{"formula": "Cl-decorated bcc Mo Σ11(332)[11̄0] symmetric tilt GB", "case": "interstitial, 1.07 solute atoms per nm²", "xc": "LAK + Landauer transport", "remark": "the same calculation in r2SCAN missed its lab check on pure metals' clean boundaries; may not be converged", "excess specific resistance relative to the clean boundary [fΩ m²]": 0.002, "specific resistance (resistance × area) [fΩ m²]": 0.959, "mean electron reflection probability [%]": 52.6, "area-normalised Landauer conductance, G/A [×10¹⁵ S/m²]": 0.5484}
{"formula": "S at the Σ11 (113)[11̄0] STGB in fcc Cu", "case": "substituting for Cu, 4.72 solute atoms per nm²", "xc": "r²SCAN + Landauer transport", "remark": "this method missed its lab check on pure metals' clean boundaries; may not be converged", "excess specific resistance relative to the clean boundary [fΩ m²]": 0.676, "specific resistance (resistance × area) [fΩ m²]": 0.741, "mean electron reflection probability [%]": 45.7, "area-normalised Landauer conductance, G/A [×10¹⁵ S/m²]": 0.6166}